DFT results

Within PBE, LaEuO3 (P3m1) is found to have a magnetic moment of 1.20 μB per atom.
Within r2SCAN+rVV10, BiFeO3 (R3c) (at 5 GPa) is found to have a magnetic moment of 0.00 μB per atom. When BiFeO3 (perovskite) is measured, the saturation moment per atom is 0.01 μB (in a saturating field, 5 K, weak ferromagnetism of canted antiferromagnet, epitaxial film, SQUID magnetometry).